DFT (PBE) gives BaCd3O4 [Pm-3m] (remark: doubtful: the cell and its end members may not have kept one structure) a mixing enthalpy with respect to Fm-3m BaO and Fm-3m CdO of 170.4 meV per atom. r2SCAN meta-GGA predicts that BaCdO2 [P4/mmm] (remark: doubtful: it includes the strain energy of another functional's geometry) has a mixing enthalpy with respect to Fm-3m BaO and Fm-3m CdO of 227.3 meV per atom.